Simulation summary

MACE-MPA-0 (machine-learned potential) predicts that orthorhombic SiCO4 (C2221, no. 20) (-2.4% uniaxial strain along [001]) has an energy relative to the unstrained cell of 1.659 meV/atom and a uniaxial stress, positive in tension of -2.100 GPa. SevenNet-0 (machine-learned potential) gives ZnSeO4 (F-43m) (remark: without LO-TO splitting) a highest zone-center phonon of 846 cm⁻¹. PBEsol predicts that rhombohedral HfSTe (R3m, no. 160) has a volume of 25.2 Å³ per atom. LDA predicts that tetragonal Rb3NbO8 (I-42m, no. 121) (on the lattice of K3NbO8) has a calculated smallest direct gap of 2.989 eV.